First-principles data

Crystal & Case & Theory & Remark & Arrhenius desorption energy E_des of the gaseous product, T = 250 °C [eV] & lg(k_des/s⁻¹) for gaseous product desorption, T = 250 °C \\
\hline
Cu2O(100) with 5.6 bridging OH per nm² (a model of copper's native oxide), carrying the product of O-H* + Mo(NtBu)2(NMe2)2 → O-Mo(NtBu)2(NMe2)* + HNMe2 & reaction Mo(NtBu)2(NMe2)* + H2 → MoH(NtBu)2* + HNMe2, 1.43 nm² cell, gas at 10 Pa & transition-state theory on HSE06-D3(BJ)//r2SCAN+rVV10 & not checked against measurements & 0.77 & 10.2 \\